Computed values

Q: What does DFT (LDA) give for CaScMn2Ge2 [#164] (remark: doubtful: it includes the strain energy of another functional's geometry)?
A: The formation energy is -0.27 eV/atom.

Task: estimate the DFT (LDA) result for chalcopyrite LiInSe2 (remark: doubtful: it includes the strain energy of another functional's geometry).
Answer: formation energy -0.88 eV/atom

Q: What does DFT-PBEsol give for Lu2ZnSi [#123]?
A: The formation energy is -0.47 eV/atom.

Q: What does AM05 give for Mg2HgZn2Te5 [#119]?
A: The formation energy is -0.44 eV/atom.

Q: What does rev-vdW-DF2 give for Si2S3Se [#2] (P-1 order with 0% unlike pairs)?
A: The formation energy is -0.64 eV/atom.

Q: What does PET-OMat-S (machine-learned potential) give for RuCu11 [C2/m]?
A: The formation energy is 0.09 eV/atom.

Q: What does RPA@r²SCAN give for AgAuNiSn [#156] (remark: doubtful: it includes the strain energy of another functional's geometry)?
A: The formation energy is 0.17 eV/atom.

Task: estimate the DFT-PBEsol result for Ag4Cd2Si2SeSTe6 [#1].
Answer: formation energy -0.17 eV/atom

Task: estimate the PET-OMAD-S+D3(BJ) (machine-learned potential) result for BeZn2Te3 [Cmc21].
Answer: formation energy -0.30 eV/atom

Q: What does LDA+SOC give for Ir3Rh3Pt2Al8 [#42] (Fmm2 order with 71% unlike pairs) (remark: doubtful: it includes the strain energy of another functional's geometry)?
A: The formation energy is -0.98 eV/atom.

Task: estimate the PET-OMat-S (machine-learned potential) result for TaNbPd [P4/nmm].
Answer: formation energy -0.26 eV/atom

Q: What does DFT-PBEsol give for Hg3Zn2Te5 [#160]?
A: The formation energy is -0.22 eV/atom.

Task: estimate the rVV10 result for PtZrMoSe6 [#156].
Answer: formation energy -0.62 eV/atom

Task: estimate the DFT-r2SCAN result for Zr3PtPdNiGa3 [#189].
Answer: formation energy -0.86 eV/atom

Task: estimate the DFT-PBEsol result for ZnTaNi2 [#123].
Answer: formation energy -0.25 eV/atom

Task: estimate the SevenNet-l3i5 (machine-learned potential) result for PbGe4Se5 [#71].
Answer: formation energy -0.26 eV/atom

Q: What does BLYP give for Ba2IrAuIn4 [#38] (remark: doubtful: it includes the strain energy of another functional's geometry)?
A: The formation energy is -0.46 eV/atom.

Q: What does DFT-r2SCAN give for WTa2Co [#166]?
A: The formation energy is 0.37 eV/atom.

Q: What does HSE06+D3(BJ) give for Ga4S2Se3Te [#6] (remark: doubtful: it includes the strain energy of another functional's geometry)?
A: The formation energy is -0.56 eV/atom.

Q: What does TM give for BaMg6Cu2Au2 [#38] (remark: doubtful: it includes the strain energy of another functional's geometry)?
A: The formation energy is -0.20 eV/atom.

Q: What does DFT-PBEsol give for CrZn3Se4 [P-43m] (spins ferromagnetic)?
A: The formation energy is -0.39 eV/atom.

Q: What does r²SCAN+rVV10 give for VSn2Pt2S10 [#164] (remark: doubtful: it includes the strain energy of another functional's geometry)?
A: The formation energy is -0.62 eV/atom.

Q: What does DFT-r2SCAN give for CuTe5 [#65]?
A: The formation energy is 0.05 eV/atom.

Q: What does SCAN give for TaRuAgAl [#216] (remark: doubtful: it includes the strain energy of another functional's geometry)?
A: The formation energy is -0.17 eV/atom.

Task: estimate the PET-OMat-S (machine-learned potential) result for AgPd2Sn4 [R-3m].
Answer: formation energy -0.31 eV/atom

Q: What does r²SCAN+rVV10 give for CdPb3S3Se [#160] (remark: doubtful: it includes the strain energy of another functional's geometry)?
A: The formation energy is -0.72 eV/atom.

Task: estimate the DFT-HSE06 result for MnOs4Co2Pd [#139] (remark: doubtful: the cell isn't fully relaxed).
Answer: formation energy 0.41 eV/atom

Q: What does MACE-MPA-0 (machine-learned potential) give for SrPtMnGe2 [I-4m2]?
A: The formation energy is -0.59 eV/atom.

Task: estimate the DFT-r2SCAN result for MgLa2PbO6 [#148].
Answer: formation energy -2.81 eV/atom

Task: estimate the DFT-PBEsol result for CrGa2As2 [#72].
Answer: formation energy -0.19 eV/atom

Task: estimate the rVV10 result for C22F14 [#12].
Answer: formation energy -0.63 eV/atom

Task: estimate the DFT-r2SCAN result for Ge3SnS2Se2 [#25].
Answer: formation energy -0.22 eV/atom